Relaxed structures from a DFT study of interstitial Co at the 90° Shockley partial in Si (Fd-3m)

They can include metastable forms and reference structures, such as a clean host or a free molecule. Learned potentials proposed many of the starting structures, and made any amorphous part.

The defect in the dipole's cell (CoSi576, charge +1, net moment 2 μB), relaxed in r2SCAN:
577
Lattice="18.8433 -18.9121 -0.0004 21.0148 18.9121 -0.0003 0 0 15.3992" pbc="T T T"
Si 23.083 -12.991 0.045
Si 18.673 -12.201 0.042
Si 25.256 -12.158 0.035
Si 11.932 -9.846 0.035
Si 14.171 -9.047 0.001
Si 9.707 -5.785 0.049
Si 30.72 5.799 0.048
Si 26.258 9.058 0
Si 28.496 9.86 0.034
Si 15.169 12.169 0.035
Si 21.754 12.212 0.043
Si 17.342 13.002 0.045
Si 23.968 13.002 0.049
Si 21.007 -16.151 0.106
Si 16.556 -15.348 0.098
Si 16.458 -12.989 0.051
Si 7.476 -6.652 0.054
Si 9.695 -3.369 0.069
Si 31.779 -2.887 0.127
Si 5.067 -2.746 0.112
Si 35.36 2.757 0.113
Si 8.647 2.898 0.128
Si 30.742 3.384 0.07
Si 4.34 3.568 0.104
Si 32.952 6.667 0.055
Si 17.243 15.355 0.104
Si 23.87 15.361 0.097
Si 19.419 16.162 0.107
Si 37.947 -0.393 0.199
Si 2.481 0.404 0.199
Si 4.739 -0.391 0.265
Si 35.689 0.402 0.264
Si 31.338 -0.608 0.532
Si 9.09 0.62 0.534
Si 29.067 -0.62 1.418
Si 11.36 0.629 1.422
Si 15.741 -0.397 1.686
Si 22.411 -0.387 1.745
Si 18.003 0.393 1.746
Si 24.678 0.396 1.693
Si 26.37 -5.926 1.838
Si 26.433 -3.588 1.796
Si 13.147 -3.473 1.822
Si 19.899 -3.542 1.822
Si 28.648 -2.901 1.783
Si 15.448 -2.742 1.815
Si 22.136 -2.738 1.81
Si 18.279 2.742 1.81
Si 24.968 2.746 1.801
Si 11.775 2.911 1.782
Si 27.295 3.465 1.785
Si 13.99 3.597 1.798
Si 20.515 3.554 1.812
Si 14.052 5.935 1.839
Si 15.296 -9.837 1.931
Si 21.947 -9.844 1.916
Si 28.52 -9.797 1.861
Si 17.528 -9.054 1.917
Si 24.143 -9.038 1.904
Si 30.738 -6.787 1.856
Si 17.559 -6.691 1.874
Si 24.164 -6.694 1.861
Si 13.086 -5.854 1.879
Si 19.793 -5.901 1.863
Si 20.629 5.912 1.864
Si 27.348 5.869 1.872
Si 16.258 6.704 1.862
Si 22.865 6.699 1.862
Si 9.686 6.799 1.857
Si 16.28 9.048 1.904
Si 22.895 9.064 1.919
Si 11.903 9.809 1.862
Si 18.475 9.856 1.916
Si 25.123 9.856 1.919
Si 17.696 -16.142 2.03
Si 19.893 -15.349 2.023
Si 13.096 -13.016 1.984
Si 19.787 -12.993 1.973
Si 15.322 -12.208 1.97
Si 21.984 -12.198 1.963
Si 10.817 -9.024 1.961
Si 10.827 -6.618 1.962
Si 32.917 -5.982 1.965
Si 6.319 -5.883 1.984
Si 32.859 -3.65 2.04
Si 6.245 -3.51 2.024
Si 34.988 -2.759 2.039
Si 8.466 -2.647 2.031
Si 31.962 2.656 2.033
Si 5.438 2.769 2.039
Si 34.183 3.525 2.025
Si 7.567 3.661 2.04
Si 7.507 5.993 1.966
Si 29.609 6.63 1.971
Si 29.611 9.037 1.959
Si 18.44 12.21 1.963
Si 25.106 12.227 1.969
Si 20.638 13.004 1.973
Si 20.534 15.36 2.023
Si 22.731 16.153 2.03
Si 1.411 -0.399 2.118
Si 39.017 0.41 2.117
Si 34.624 -0.412 2.213
Si 5.805 0.423 2.213
Si 8.086 -0.309 2.393
Si 32.343 0.319 2.393
Si 12.373 -0.303 3.417
Si 28.04 0.305 3.41
Si 25.755 -0.409 3.585
Si 14.667 0.405 3.587
Si 29.652 -3.748 3.732
Si 16.549 -3.54 3.747
Si 23.2 -3.533 3.739
Si 18.81 -2.755 3.743
Si 25.424 -2.75 3.715
Si 12.025 -2.645 3.74
Si 19.072 -0.405 3.679
Si 21.33 0.393 3.678
Si 28.406 2.646 3.742
Si 14.995 2.749 3.715
Si 21.566 2.745 3.744
Si 17.217 3.54 3.739
Si 23.826 3.535 3.744
Si 10.773 3.758 3.733
Si 18.639 -9.842 3.847
Si 25.226 -9.824 3.834
Si 20.854 -9.049 3.836
Si 27.422 -9.049 3.788
Si 14.198 -6.666 3.809
Si 20.884 -6.691 3.793
Si 27.425 -6.729 3.768
Si 29.645 -6.053 3.77
Si 16.453 -5.903 3.794
Si 23.099 -5.889 3.782
Co 26.157 4.301 3.765
Si 17.323 5.896 3.782
Si 23.962 5.915 3.794
Si 10.779 6.063 3.77
Si 12.998 6.74 3.768
Si 19.537 6.702 3.793
Si 26.232 6.728 3.812
Si 13.001 9.06 3.789
Si 19.568 9.06 3.836
Si 26.253 9.106 3.85
Si 15.197 9.835 3.834
Si 21.783 9.853 3.847
Si 16.558 -15.348 3.947
Si 16.458 -12.988 3.901
Si 23.083 -12.991 3.895
Si 18.673 -12.201 3.892
Si 25.256 -12.158 3.885
Si 11.933 -9.845 3.885
Si 14.172 -9.046 3.851
Si 7.476 -6.647 3.905
Si 9.708 -5.784 3.899
Si 9.696 -3.368 3.919
Si 30.737 3.393 3.921
Si 30.733 5.801 3.9
Si 32.962 6.669 3.905
Si 28.506 9.866 3.885
Si 15.169 12.169 3.885
Si 21.753 12.213 3.892
Si 17.341 13.002 3.895
Si 23.967 13.002 3.901
Si 23.87 15.361 3.947
Si 21.007 -16.151 3.956
Si 31.779 -2.888 3.977
Si 5.067 -2.746 3.962
Si 37.947 -0.393 4.049
Si 2.481 0.404 4.049
Si 35.362 2.757 3.962
Si 8.647 2.898 3.978
Si 4.34 3.568 3.954
Si 17.243 15.355 3.953
Si 19.419 16.162 3.956
Si 4.739 -0.391 4.115
Si 35.689 0.402 4.114
Si 31.339 -0.609 4.382
Si 9.09 0.62 4.384
Si 29.068 -0.616 5.266
Si 11.36 0.629 5.272
Si 15.741 -0.397 5.537
Si 24.679 0.397 5.524
Si 26.434 -3.586 5.65
Si 28.648 -2.899 5.629
Si 22.413 -0.387 5.597
Si 18.003 0.393 5.599
Si 11.775 2.911 5.632
Si 13.99 3.597 5.648
Si 28.52 -9.797 5.711
Si 30.739 -6.787 5.706
Si 17.56 -6.691 5.724
Si 24.165 -6.693 5.712
Si 13.086 -5.854 5.729
Si 19.793 -5.901 5.713
Si 26.371 -5.925 5.689
Si 13.147 -3.473 5.673
Si 19.899 -3.541 5.672
Si 15.448 -2.742 5.666
Si 22.137 -2.737 5.66
Si 18.279 2.742 5.66
Si 24.975 2.744 5.677
Si 27.299 3.461 5.718
Si 20.513 3.554 5.682
Si 14.053 5.935 5.689
Si 20.629 5.912 5.712
Si 27.344 5.872 5.738
Si 16.258 6.705 5.711
Si 22.865 6.7 5.736
Si 9.686 6.799 5.707
Si 11.904 9.809 5.711
Si 13.096 -13.016 5.837
Si 19.787 -12.993 5.823
Si 15.322 -12.208 5.821
Si 21.985 -12.198 5.813
Si 15.296 -9.837 5.781
Si 21.947 -9.844 5.766
Si 17.528 -9.054 5.767
Si 10.817 -9.024 5.812
Si 24.143 -9.037 5.754
Si 10.827 -6.618 5.812
Si 32.917 -5.982 5.815
Si 6.319 -5.882 5.836
Si 7.507 5.993 5.816
Si 29.609 6.63 5.806
Si 16.28 9.048 5.754
Si 29.611 9.037 5.814
Si 22.896 9.065 5.765
Si 18.475 9.856 5.766
Si 25.124 9.856 5.791
Si 18.441 12.21 5.813
Si 25.106 12.228 5.821
Si 20.638 13.004 5.823
Si 17.696 -16.142 5.88
Si 19.893 -15.348 5.873
Si 32.859 -3.65 5.89
Si 6.245 -3.51 5.874
Si 34.988 -2.759 5.888
Si 8.466 -2.646 5.881
Si 31.963 2.657 5.882
Si 5.438 2.769 5.889
Si 34.184 3.525 5.873
Si 7.567 3.661 5.89
Si 20.534 15.36 5.873
Si 22.731 16.153 5.88
Si 1.411 -0.399 5.968
Si 39.017 0.41 5.967
Si 34.623 -0.412 6.063
Si 5.805 0.423 6.063
Si 8.086 -0.309 6.244
Si 32.342 0.32 6.242
Si 12.373 -0.303 7.267
Si 28.048 0.306 7.261
Si 25.751 -0.392 7.435
Si 14.667 0.406 7.437
Si 19.081 -0.4 7.529
Si 21.338 0.407 7.529
Si 27.422 -9.049 7.638
Si 20.885 -6.69 7.643
Si 27.426 -6.728 7.618
Si 29.644 -6.051 7.619
Si 16.453 -5.902 7.643
Si 23.099 -5.887 7.631
Si 29.652 -3.745 7.581
Si 16.551 -3.539 7.596
Si 23.202 -3.53 7.589
Si 18.813 -2.752 7.593
Si 25.423 -2.738 7.563
Si 12.025 -2.645 7.59
Si 28.424 2.638 7.628
Si 14.996 2.749 7.565
Si 21.609 2.757 7.594
Si 17.218 3.54 7.59
Si 23.867 3.56 7.601
Si 10.773 3.759 7.583
Si 17.324 5.897 7.63
Si 10.779 6.064 7.62
Si 12.998 6.741 7.618
Si 19.538 6.702 7.643
Si 13.001 9.061 7.638
Si 23.083 -12.991 7.745
Si 18.673 -12.201 7.742
Si 25.256 -12.158 7.735
Si 11.932 -9.846 7.736
Si 18.639 -9.841 7.697
Si 25.226 -9.824 7.684
Si 14.171 -9.046 7.701
Si 20.854 -9.048 7.686
Si 14.198 -6.666 7.659
Si 9.707 -5.785 7.749
Si 23.966 5.917 7.654
Si 26.215 6.678 7.665
Si 19.569 9.06 7.686
Si 26.258 9.061 7.702
Si 15.198 9.836 7.684
Si 21.784 9.852 7.698
Si 28.496 9.861 7.737
Si 15.169 12.169 7.735
Si 21.754 12.212 7.741
Si 17.342 13.002 7.744
Si 21.007 -16.151 7.806
Si 16.557 -15.348 7.796
Si 16.458 -12.988 7.752
Si 7.476 -6.652 7.755
Si 9.695 -3.369 7.769
Si 31.779 -2.886 7.827
Si 5.067 -2.746 7.812
Si 35.36 2.757 7.812
Si 8.647 2.898 7.828
Si 30.747 3.385 7.775
Si 4.34 3.569 7.804
Si 30.72 5.799 7.752
Si 32.952 6.668 7.753
Si 23.968 13.002 7.753
Si 17.243 15.355 7.803
Si 23.871 15.361 7.797
Si 19.419 16.162 7.806
Si 37.947 -0.393 7.898
Si 2.481 0.404 7.899
Si 4.739 -0.391 7.965
Si 35.689 0.402 7.964
Si 31.337 -0.608 8.233
Si 9.09 0.62 8.234
Si 29.066 -0.619 9.12
Si 11.36 0.629 9.122
Si 15.743 -0.396 9.386
Si 22.414 -0.387 9.447
Si 18.006 0.395 9.447
Si 24.675 0.406 9.386
Si 26.37 -5.922 9.537
Si 26.432 -3.583 9.497
Si 13.149 -3.472 9.522
Si 19.9 -3.541 9.522
Si 28.647 -2.9 9.48
Si 15.449 -2.741 9.515
Si 22.136 -2.736 9.51
Si 18.285 2.744 9.509
Si 24.973 2.75 9.515
Si 11.776 2.911 9.482
Si 27.271 3.487 9.532
Si 13.991 3.597 9.498
Si 20.521 3.552 9.523
Si 14.053 5.935 9.538
Si 15.296 -9.837 9.631
Si 21.947 -9.844 9.616
Si 28.52 -9.796 9.561
Si 17.527 -9.054 9.617
Si 24.143 -9.037 9.604
Si 30.738 -6.786 9.556
Si 17.56 -6.691 9.573
Si 24.165 -6.693 9.561
Si 13.086 -5.852 9.579
Si 19.793 -5.9 9.563
Si 20.627 5.91 9.564
Si 27.343 5.866 9.58
Si 16.259 6.705 9.561
Si 22.857 6.707 9.581
Si 9.686 6.8 9.557
Si 16.281 9.048 9.604
Si 22.897 9.068 9.618
Si 11.903 9.81 9.561
Si 25.129 9.849 9.632
Si 18.476 9.856 9.616
Si 17.695 -16.142 9.73
Si 19.892 -15.349 9.723
Si 13.093 -13.015 9.685
Si 19.787 -12.993 9.673
Si 15.32 -12.207 9.67
Si 21.984 -12.198 9.663
Si 10.817 -9.022 9.661
Si 10.828 -6.617 9.662
Si 32.917 -5.981 9.665
Si 6.319 -5.884 9.685
Si 32.859 -3.65 9.739
Si 6.245 -3.511 9.724
Si 34.989 -2.759 9.738
Si 8.466 -2.647 9.731
Si 31.968 2.657 9.737
Si 5.438 2.77 9.739
Si 34.187 3.526 9.725
Si 7.567 3.662 9.74
Si 7.508 5.993 9.666
Si 29.599 6.634 9.663
Si 29.612 9.038 9.662
Si 18.441 12.21 9.663
Si 25.108 12.221 9.67
Si 20.639 13.004 9.672
Si 20.535 15.36 9.722
Si 22.731 16.153 9.73
Si 1.411 -0.399 9.818
Si 39.017 0.41 9.817
Si 34.623 -0.412 9.913
Si 5.806 0.423 9.913
Si 8.086 -0.31 10.093
Si 32.343 0.319 10.092
Si 12.374 -0.303 11.116
Si 28.048 0.313 11.114
Si 25.754 -0.396 11.285
Si 14.668 0.406 11.286
Si 29.652 -3.746 11.431
Si 16.551 -3.539 11.446
Si 23.202 -3.53 11.438
Si 18.813 -2.751 11.442
Si 25.424 -2.739 11.414
Si 12.025 -2.645 11.439
Si 19.081 -0.4 11.378
Si 21.337 0.408 11.377
Si 14.998 2.749 11.414
Si 28.406 2.652 11.44
Si 21.608 2.759 11.442
Si 17.221 3.54 11.438
Si 23.867 3.551 11.445
Si 10.774 3.759 11.432
Si 18.639 -9.841 11.547
Si 25.226 -9.823 11.534
Si 20.854 -9.048 11.535
Si 27.422 -9.047 11.488
Si 14.199 -6.666 11.508
Si 20.885 -6.69 11.493
Si 27.425 -6.726 11.467
Si 29.644 -6.052 11.469
Si 16.453 -5.901 11.493
Si 23.099 -5.887 11.481
Si 17.322 5.896 11.481
Si 23.971 5.912 11.493
Si 10.78 6.064 11.47
Si 12.999 6.741 11.468
Si 19.535 6.702 11.492
Si 26.224 6.681 11.508
Si 13.001 9.061 11.488
Si 19.57 9.06 11.535
Si 15.198 9.836 11.534
Si 21.783 9.855 11.547
Si 16.558 -15.348 11.647
Si 16.456 -12.988 11.601
Si 23.083 -12.991 11.594
Si 18.672 -12.201 11.591
Si 25.256 -12.157 11.585
Si 11.932 -9.846 11.585
Si 14.171 -9.046 11.551
Si 7.476 -6.652 11.604
Si 9.707 -5.785 11.599
Si 9.696 -3.369 11.619
Si 30.733 3.383 11.62
Si 30.721 5.798 11.599
Si 32.952 6.667 11.604
Si 26.257 9.061 11.551
Si 28.496 9.862 11.585
Si 15.169 12.169 11.585
Si 21.753 12.214 11.591
Si 17.342 13.002 11.594
Si 23.969 12.999 11.601
Si 23.871 15.359 11.647
Si 21.007 -16.151 11.656
Si 31.779 -2.888 11.677
Si 5.067 -2.747 11.662
Si 37.947 -0.393 11.748
Si 2.481 0.404 11.749
Si 35.362 2.758 11.662
Si 8.648 2.898 11.677
Si 4.34 3.569 11.653
Si 17.243 15.354 11.653
Si 19.42 16.161 11.656
Si 4.739 -0.391 11.814
Si 35.689 0.402 11.814
Si 31.339 -0.609 12.082
Si 9.09 0.62 12.083
Si 29.067 -0.622 12.964
Si 11.36 0.629 12.971
Si 15.743 -0.396 13.236
Si 24.674 0.405 13.233
Si 26.432 -3.583 13.348
Si 28.648 -2.901 13.331
Si 22.413 -0.388 13.295
Si 18.006 0.395 13.297
Si 11.776 2.911 13.331
Si 13.991 3.597 13.347
Si 28.52 -9.796 13.41
Si 30.738 -6.786 13.406
Si 17.559 -6.691 13.423
Si 24.164 -6.693 13.411
Si 13.086 -5.853 13.428
Si 19.792 -5.901 13.413
Si 26.369 -5.922 13.389
Si 13.149 -3.472 13.372
Si 19.899 -3.542 13.371
Si 15.449 -2.741 13.365
Si 22.136 -2.736 13.359
Si 18.285 2.744 13.36
Si 24.973 2.749 13.362
Si 27.27 3.487 13.364
Si 20.521 3.552 13.37
Si 14.053 5.935 13.389
Si 20.627 5.91 13.412
Si 27.342 5.866 13.428
Si 16.259 6.704 13.412
Si 22.857 6.706 13.416
Si 9.686 6.799 13.406
Si 11.903 9.81 13.411
Si 13.093 -13.015 13.535
Si 19.787 -12.993 13.522
Si 15.32 -12.208 13.521
Si 21.984 -12.198 13.513
Si 15.295 -9.837 13.48
Si 21.947 -9.844 13.465
Si 17.527 -9.054 13.467
Si 10.817 -9.022 13.51
Si 24.143 -9.037 13.454
Si 10.828 -6.618 13.511
Si 32.917 -5.982 13.515
Si 6.319 -5.884 13.534
Si 7.508 5.993 13.516
Si 29.599 6.633 13.511
Si 16.28 9.048 13.454
Si 29.612 9.037 13.51
Si 22.897 9.068 13.466
Si 25.129 9.848 13.479
Si 18.476 9.855 13.465
Si 18.441 12.209 13.513
Si 25.108 12.22 13.52
Si 20.638 13.004 13.523
Si 17.696 -16.142 13.58
Si 19.893 -15.349 13.573
Si 32.859 -3.65 13.589
Si 6.245 -3.512 13.574
Si 34.988 -2.759 13.588
Si 8.466 -2.647 13.58
Si 31.965 2.657 13.578
Si 5.438 2.769 13.589
Si 34.184 3.525 13.573
Si 7.567 3.661 13.59
Si 20.534 15.359 13.573
Si 22.731 16.153 13.579
Si 1.411 -0.399 13.667
Si 39.017 0.41 13.667
Si 34.623 -0.412 13.763
Si 5.805 0.423 13.763
Si 8.086 -0.31 13.943
Si 32.343 0.32 13.941
Si 12.373 -0.304 14.966
Si 28.048 0.3 14.961
Si 25.75 -0.395 15.133
Si 14.667 0.406 15.135
Si 19.081 -0.401 15.228
Si 21.337 0.407 15.225
Si 27.422 -9.049 15.337
Si 20.884 -6.69 15.342
Si 27.425 -6.729 15.317
Si 29.644 -6.052 15.319
Si 16.453 -5.902 15.343
Si 23.099 -5.888 15.331
Si 29.652 -3.746 15.282
Si 16.551 -3.539 15.296
Si 23.201 -3.531 15.288
Si 18.813 -2.752 15.292
Si 25.422 -2.74 15.266
Si 12.025 -2.645 15.289
Si 28.422 2.64 15.256
Si 14.996 2.749 15.264
Si 21.608 2.757 15.29
Si 17.218 3.54 15.287
Si 23.865 3.559 15.287
Si 10.773 3.759 15.282
Si 17.323 5.896 15.332
Si 23.966 5.916 15.332
Si 10.779 6.064 15.32
Si 12.998 6.741 15.318
Si 19.538 6.702 15.341
Si 13.001 9.061 15.338
Si 18.639 -9.842 15.397
Si 25.226 -9.824 15.383
Si 20.854 -9.049 15.385
Si 14.198 -6.666 15.358
Si 26.215 6.676 15.353
Si 19.569 9.06 15.385
Si 15.198 9.835 15.384
Si 21.783 9.851 15.396
